First-principles data

At the LAK ΔSCF on r²SCAN geometries level, a Ga atom (neighbours O at 1.82, 1.83 and 1.86 Å; H at 1.62 Å; nearest metal Zn at 3.09 Å; 1.39 Å from the defect) at an O vacancy holding two H (charge +2; as one H on metal and a hydroxyl; the missing O was bonded to 2 Ga and 1 Zn; nearest metals Ga at 1.4 Å, Zn at 1.9 Å, Ga at 2.3 Å, Zn at 3.6 Å and Zn at 3.6 Å) in a-Ga-Zn-O (cation ratio Ga:Zn = 1:5) (remark: not checked against measurements; a learned potential made the glass; includes a lasting rearrangement of the glass; without the cell's charged background, about 0.2 eV higher per unit of positive charge) shows a XPS chemical shift ΔEb of the Ga 2p level relative to its mean in the defect-free film of 0.23 eV.
According to HSE06 ΔSCF on r²SCAN geometries, a Ga atom (with a share of the trapped electrons; neighbours O at 1.87, 1.89 and 1.96 Å; nearest metal In at 2.63 Å; 1.69 Å from the defect) at an O vacancy (charge 0; the missing O was bonded to 2 In and 1 Ga; nearest metals Ga at 1.7 Å, In at 1.9 Å, In at 2.7 Å, In at 3.5 Å and In at 3.6 Å) in InGaZnO4 in the amorphous state (remark: not checked against measurements; a learned potential made the glass) has a XPS chemical shift ΔEb of the Ga 2p level relative to its mean in the defect-free film of -0.66 eV.
At the r²SCAN ΔSCF level, a Ga atom (with a share of the trapped electrons; neighbours O at 1.83, 1.89 and 1.97 Å; nearest metal Ga at 2.45 Å; 1.73 Å from the defect) at an O vacancy (charge 0; the missing O was bonded to 3 Ga; nearest metals Ga at 1.3 Å, Ga at 1.7 Å, Ga at 3.0 Å, Ga at 3.2 Å and Ga at 3.3 Å) in Ga2O3 in the amorphous state (remark: not checked against measurements; a learned potential made the glass; includes a lasting rearrangement of the glass) shows a XPS chemical shift ΔEb of the Ga 2p level relative to its mean in the defect-free film of -0.25 eV.
According to r²SCAN ΔSCF, a Ga atom (with a share of the trapped electrons; neighbours O at 1.84, 1.84 and 1.89 Å; nearest metal In at 2.59 Å; 1.61 Å from the defect) at an O vacancy (charge 0; the missing O was bonded to 1 In, 1 Ga and 1 Zn; nearest metals Ga at 1.6 Å, Zn at 1.8 Å, In at 2.0 Å, Zn at 3.4 Å and Ga at 3.5 Å) in amorphous InGaZnO_x (In/Ga/Zn molar ratio 1/2/1) (remark: not checked against measurements; a learned potential made the glass) has a XPS chemical shift ΔEb of the Ga 2p level relative to its mean in the defect-free film of -0.60 eV.
According to PBEsol ΔSCF on HSE06 geometries, a Ga atom (bonded to 4 N at 1.95 to 1.96 Å; 5.8 Å into the Al0.25Ga0.75N from the interface at the metal face (0001) of Al0.25Ga0.75N) in a stack of SiO2 on the polar faces of Al0.25Ga0.75N (remark: atoms' shifts narrowly missed their lab check; one small model of the interface) has a Ga 2p BE shift (reference: mean peak position inside the Al0.25Ga0.75N) of -0.01 eV, an initial-state ΔBE(Ga 2p) vs. mean line in the Al0.25Ga0.75N interior of -0.01 eV and a final-state (relaxation) component of the Ga 2p chemical shift referenced to the mean peak position inside the Al0.25Ga0.75N of 0.00 eV.
According to LAK ΔSCF on r²SCAN geometries, a Ga atom (neighbours O at 1.82, 1.83 and 1.90 Å; H at 1.59 Å; nearest metal Ga at 3.07 Å; 1.59 Å from the defect) at an O vacancy holding one H (charge -1; as H on metal; the missing O was bonded to 2 In and 1 Ga; nearest metals In at 1.9 Å, Ga at 2.1 Å, In at 2.3 Å, Zn at 2.7 Å and Zn at 3.2 Å) in amorphous In-Ga-Zn oxide (In:Ga:Zn = 2:1:1) (remark: not checked against measurements; a learned potential made the glass; it may ionize in a larger cell; metals trap two of the electrons, and in HSE06 such forms are almost never as stable as charge +1; without the cell's charged background, about 0.2 eV higher per unit of positive charge) has a XPS chemical shift ΔEb of the Ga 2p level relative to its mean in the defect-free film of -0.34 eV.
At the LAK ΔSCF on r²SCAN geometries level, a Ga atom (neighbours O at 1.80, 1.84, 1.85 and 1.88 Å; nearest metal In at 3.01 Å) in amorphous InGaZnO_x (In/Ga/Zn molar ratio 1/3/2) (quenched structure 5, no defects) (remark: not checked against measurements; a learned potential made the glass) shows a XPS chemical shift ΔEb of the Ga 2p level relative to its mean in the defect-free film of 0.06 eV.
According to LAK ΔSCF on r²SCAN geometries, a Ga atom (neighbours O at 1.84, 1.85, 1.85 and 1.90 Å; nearest metal Zn at 2.99 Å) in amorphous InGaZnO_x (In/Ga/Zn molar ratio 5/1/3) (quenched structure 4, no defects) (remark: not checked against measurements; a learned potential made the glass) has a XPS chemical shift ΔEb of the Ga 2p level relative to its mean in the defect-free film of -0.11 eV.
According to HSE06 ΔSCF, a Ga atom (bonded to 4 As at 2.44 to 2.51 Å; 2.3 Å into the GaAs from the interface) in a stack of Al2O3 on GaAs(001) (As-term.) (remark: atoms' shifts narrowly missed their lab check; one small model of the interface) has a Ga 2p BE shift (reference: mean peak position inside the GaAs) of 0.04 eV.
At the HSE06 ΔSCF on r²SCAN geometries level, a Ga atom (with a share of the trapped electrons; neighbours O at 1.84, 1.89 and 1.97 Å; nearest metal In at 2.71 Å; 2.24 Å from the defect) at an O vacancy holding one H (charge -1; as H on metal; the missing O was bonded to 2 In and 2 Ga; nearest metals Ga at 1.8 Å, Ga at 2.2 Å, In at 2.3 Å, In at 2.3 Å and Ga at 3.4 Å) in amorphous InGaZnO_x (In/Ga/Zn molar ratio 4/1/1) (remark: not checked against measurements; a learned potential made the glass; the structure isn't a minimum in HSE06; it may ionize in a larger cell; metals trap two of the electrons, and in HSE06 such forms are almost never as stable as charge +1; without the cell's charged background, about 0.2 eV higher per unit of positive charge) shows a XPS chemical shift ΔEb of the Ga 2p level relative to its mean in the defect-free film of -0.04 eV.
According to HSE06 ΔSCF on r²SCAN geometries, interstitial H next to interstitial H in zinc-blende GaAs in F-43m (charge 0, atom: Ga with 4 As at 2.44 to 2.49 Å, 2.3 Å from the defect) (remark: such values missed their lab check, which had only other elements; one k-point can split like atoms by about 0.3 eV) has a Ga 2p core-level binding energy shift from the defect-free crystal of 0.00 eV.
At the r²SCAN ΔSCF level, a Ga atom (neighbours O at 1.79, 1.87, 1.88 and 2.00 Å; nearest metal Ga at 2.84 Å; 3.25 Å from the defect) at interstitial H (charge +1; as a hydroxyl; nearest metals Ga at 2.3 Å, Zn at 2.5 Å, Zn at 2.9 Å, In at 3.0 Å and In at 3.1 Å) in amorphous InGaZnO_x (In/Ga/Zn molar ratio 2/2/1) (remark: not checked against measurements; a learned potential made the glass; without the cell's charged background, about 0.2 eV higher per unit of positive charge) shows a XPS chemical shift ΔEb of the Ga 2p level relative to its mean in the defect-free film of 0.18 eV.